{"compound": "NbHPo2", "space_group": "R3m", "method": "r2SCAN+rVV10 shifted to the HSE06 gap", "n⊥c (λ = 589 nm)": 5.07, "c-axis refractive index at 589 nm": 4.50}
{"compound": "C10H14O2", "space_group": "Cc, #9", "method": "r2SCAN+rVV10 shifted to the HSE06 gap", "nb(589 nm)": 1.57, "index of refraction at 589 nm for light polarized 7° from the c-axis": 1.66, "n (λ = 589 nm, E nearly ⊥ bc)": 1.72}
{"compound": "SnAl2FeO6", "space_group": "P1, #1", "method": "r2SCAN+U shifted to the HSE06 gap", "index of refraction at 589 nm for light polarized 22° from the c-axis": 1.92, "n (λ = 589 nm, E at 36° to a)": 1.96, "refractive index at 589 nm in a direction 16° from the b axis": 1.98}
{"compound": "Tl2TeS8", "space_group": "P-1", "method": "r2SCAN+rVV10 shifted to the HSE06 gap", "refractive index at 589 nm in a direction 31° from the b axis": 2.67, "n (λ = 589 nm, E at 55° to a)": 3.33, "n (λ = 589 nm, E at 35° to a)": 3.63}